Simulation summary

ordered Sn0.5Ge0.5 in R3m, neutral Ge vacancy (V_Ge) (site 3 of 7), 42-atom cell / GGA-PBEsol / density of states within about 0.4 eV of the Fermi level: 0.222 states/eV per atom
ZrSiP2 in P1 / HSE / density of states within about 0.4 eV of the Fermi level: 0.051 states/eV per atom
PtNi2Ga in I-4m2, neutral Pt antisite on the Ni site (Pt_Ni) (site 2 of 2), 32-atom cell / r²SCAN / density of states within about 0.4 eV of the Fermi level: 1.107 states/eV per atom
CoNi5Cu4 in P4/mmm, Zn substituting for Cu (site 2 of 2), 25% Zn / OFR2 / density of states within about 0.4 eV of the Fermi level: 0.998 states/eV per atom / spin polarisation near the Fermi level: -27.41 % / net spin moment of the cell: 2.976 μB / largest spin moment on one atom: 1.770 μB
Sc2SbBi in Pbcm / HSE / density of states within about 0.4 eV of the Fermi level: 0.175 states/eV per atom
TiS in P-6m2, P substitutional on S (P_S), 1 in 27 / HSE / density of states within about 0.4 eV of the Fermi level: 0.156 states/eV per atom
1T-HfTe2, Ir substitutional on Hf (Ir_Hf), 1 in 9 / r²SCAN / density of states within about 0.4 eV of the Fermi level: 0.214 states/eV per atom
InSnSb2 in R-3m / optB86b-vdW / density of states within about 0.4 eV of the Fermi level: 0.521 states/eV per atom
Ba3Pt7B2 in C2/m, Ga substitutional on B (Ga_B), 1 in 6 / r²SCAN+SOC / density of states within about 0.4 eV of the Fermi level: 0.287 states/eV per atom
Zr3PdNiCuAl3 in P-6, neutral Zr vacancy (V_Zr), 27-atom cell / GGA-PBEsol / density of states within about 0.4 eV of the Fermi level: 0.696 states/eV per atom
Ag2Cu3NiSn2 in Pm / LDA / density of states within about 0.4 eV of the Fermi level: 0.372 states/eV per atom
Ta2Pd9Te in P4/mmm / HSE / density of states within about 0.4 eV of the Fermi level: 0.273 states/eV per atom